Calculated properties

1. 4H-silicon carbide, substitutional Ni impurity at the Si site, 4H polytype, charge -1, spin 3/2, on the hexagonal site of Si, about C3v symmetry, nucleus: Ni with 4 C at 1.97 to 1.99 Å, part of the defect and with the most spin: r2SCAN on HSE06 geometries net spin within the atom's Voronoi cell 1.578 electrons
2. disilicon dinitride oxide in #36, vacancy–H complex (V_N–Hᵢ), charge +1, spin 1/2, about C1 symmetry, nucleus: Si with 1 H at 1.55 Å, 1 O at 1.59 Å and 2 N at 1.69 to 1.71 Å, 3.52 Å from the atom with the most spin, mean of 2 alike: DD-PBE0 on HSE06 geometries (remark: this charge is never the stable one) net spin within the atom's Voronoi cell 0.115 electrons
3. diamond cubic Si in Fd-3m, Cl on Si's site, charge +2, spin 1/2, about C2v symmetry, nucleus: Si with 3 Si at 2.33 to 2.35 Å and 1 Cl at 2.47 Å, 4.42 Å from the atom with the most spin, mean of 2 alike: PBEsol on HSE06 geometries (remark: another electronic state than HSE06's) net spin within the atom's Voronoi cell 0.039 electrons
4. zinc-blende SiGe, Si-site vacancy, an ordered alloy, charge -3, spin 1/2, about C2v symmetry, nucleus: Ge with 4 Si at 2.41 to 2.43 Å, 4.18 Å from the atom with the most spin, mean of 2 alike: r2SCAN on HSE06 geometries net spin within the atom's Voronoi cell 0.029 electrons
5. polar orthorhombic hafnium oxide in #29, substitutional Si impurity at the Hf site, charge +1, spin 1/2, about C1 symmetry, nucleus: Hf with 7 O at 2.04 to 2.32 Å, 3.54 Å from the atom with the most spin: r2SCAN on HSE06 geometries (remark: the electron may be partly the host's own) net spin within the atom's Voronoi cell -0.002 electrons
6. β-silicon nitride in #176, nitrogen–silicon divacancy (V_N–V_Si), charge 0, spin 1/2, on the N site with 3 Si at a mean 1.73 Å, about Cs symmetry, nucleus: Si with 4 N at 1.62 to 1.78 Å, 3.39 Å from the atom with the most spin, mean of 2 alike: HSE06 net spin within the atom's Voronoi cell 0.000 electrons, integrated d spin density inside the atomic PAW sphere 0.001 electrons
7. β-gallium oxide in #12, F–N complex (F_O–N_O), charge +1, spin 1/2, on the O site with 3 Ga at a mean 1.91 Å and the O site with 3 Ga at a mean 1.87 Å, about C1 symmetry, nucleus: Ga with 1 N at 1.93 Å and 4 O at 1.94 to 2.08 Å, 1.93 Å from the atom with the most spin: PBEsol on HSE06 geometries net spin within the atom's Voronoi cell -0.002 electrons
8. quartz (silica) in #154, F–P complex (F_O–P_Si), charge +1, spin 1/2, about C1 symmetry, nucleus: P with 3 O at 1.53 to 1.55 Å, part of the defect and with the most spin: DD-PBE0 on HSE06 geometries (remark: this charge is never the stable one) net spin within the atom's Voronoi cell 0.587 electrons
9. indium phosphide, P self-interstitial, charge +2, spin 1/2, about C3v symmetry, nucleus: P with 4 In at 2.56 to 2.57 Å, 3.19 Å from the atom with the most spin: HSE06 (remark: this charge is never the stable one) net spin within the atom's Voronoi cell 0.012 electrons, l = 0 projected spin population in the atom's PAW sphere 0.004 electrons, l = 1 component of the spin population in the atom's PAW sphere 0.003 electrons, integrated d spin density inside the atomic PAW sphere 0.001 electrons
10. tetragonal rutile tin dioxide, Sn-site vacancy, charge -3, spin 1/2, about C1 symmetry, nucleus: Sn with 6 O at 1.93 to 2.12 Å, 2.1 Å from the atom with the most spin: r2SCAN on HSE06 geometries net spin within the atom's Voronoi cell -0.006 electrons
11. hafnium silicate in #141, oxygen divacancy (V_O–V_O), charge -3, spin 1/2, about C1 symmetry, nucleus: Hf with 6 O at 2.11 to 2.68 Å and 1 Hf at 3.06 Å, 3.06 Å from the atom with the most spin: HSE06 net spin within the atom's Voronoi cell 0.207 electrons, l = 0 projected spin population in the atom's PAW sphere 0.004 electrons, l = 1 component of the spin population in the atom's PAW sphere 0.005 electrons, integrated d spin density inside the atomic PAW sphere 0.143 electrons